First-principles data

Calculations on tetragonal CaLa4Te5(110) surface (I4/mmm) (12.7 Å film) with r2SCAN yield an average distance from each atom to its closest neighbor of 3.179 Å, a slab thickness d between the centres of the outermost atoms of 10.41 Å and a shortest interatomic contact of 3.081 Å. Calculations on neutral Rh on the Bi site in rhombohedral RhBiS2 (R-3m) (28-atom cell) with HSE06 yield a near-Fermi-level density of states (DOS, window half-width ≈ 0.4 eV) of 0.025 states/eV per atom. Calculations on the (110) surface of Ti4CuGa5 (P4/m) (13.1 Å film) with r2SCAN+D3(BJ)-ATM yield a calculated band gap E_g of 0.00 eV. With LDA, we obtain for In replacing Hg (site 3 of 4) in monoclinic ordered Mg0.2Hg0.8Te (Cm) (1 in 12) a calculated occupied-unoccupied gap of 0.000 eV. Calculations on neutral interstitial Al in rhombohedral RhCo2Al4 (R-3m) (28-atom cell) with r2SCAN yield a maximum host-atom displacement of 2.751 Å. Calculations on monoclinic Cu4Ag2Al9 (C2) with EAM (force field) yield an atomic volume of 15.5 Å3/atom. Calculations on tetragonal TiTa2NbC4 (P4mm) with PBEsol yield an atomic volume of 10.7 Å3/atom. With LDA, we obtain for Se replacing Bi (site 3 of 4) in triclinic MgBi4O8 (P1) (1 in 8) (remark: doubtful: it includes the strain energy of another functional's geometry) a substitutional energy of 0.74 eV. With MS0, we obtain for tetragonal LaPd4Sn2 (P42/mnm) a near-Fermi-level density of states (DOS, window half-width ≈ 0.4 eV) of 0.554 states/eV per atom. Calculations on Zr replacing Pd in pyrite-type palladium pernitride (1 in 16) with r2SCAN (remark: doubtful) yield a substitutional energy of -2.42 eV. With vdW-DF3-opt2, we obtain for tetragonal SrMg4(101) surface (I4/m) (12.8 Å film) a work function of 3.57 eV. Calculations on a neutral Be vacancy in orthorhombic BeZnS2 (Pna21) (32-atom cell, from the pure elements) with PET-OMat-S+D3(BJ) (machine-learned potential) yield a formation energy E_f of 4.70 eV.